Compound & Space group & Case & Functional & Result \\
\hline
MnHfN$_2$ & P4/mmm & - & r2SCAN & ΔE$_f$ -1.3 eV/atom \\
Li$_2$Pt & P6/mmm & compare: elements & RPBE & RPBE band gap 0.00 eV \\
FeSO$_3$ & Pnma & - & r2SCAN+U & calculated smallest direct band-gap energy E$_g$,dir 3.39 eV \\
Mg$_3$PoSe$_2$ & Cmc2$_1$ & - & r2SCAN+rVV10 & volume 29 Å^3/atom \\
CsMoF$_4$ & P2/m & - & r2SCAN & density 4.39 g/cm³; cohesive energy 4.45 eV/atom \\
MnCN$_2$ & P6$_3$/mmc & - & r2SCAN & maximum local moment m$_{max}$ 4.18 Bohr magnetons; saturation magnetisation μ_0M_s 0.00 T; lowest energy among non-FM spin configurations, referenced to FM -87 meV per magnetic atom \\
Gd$_2$NiO$_4$ & I4/mmm & - & PBE & calculated bandgap 0.0 eV \\
LuVO$_3$ perovskite & - & - & PBE & net magnetization 0.4 μ_B/atom \\